DFT results

According to HSE, La on Hf's site in HfO2 (space group Pca21) (charge +1, spin 1, about C1 symmetry, nucleus: Hf with 7 O at 2.03 to 2.26 Å, 8.28 Å from the atom with the most spin) (remark: a lower, rearranged state exists; the defect's images may have set the spin's place; the electron may be partly the host's own; the isotropic part lacks core polarization) has an isotropic ¹⁷⁷Hf hyperfine coupling a of 6.39 MHz and an axial ¹⁷⁷Hf hyperfine coupling b (A∥ = a + 2b) of 2.53 MHz.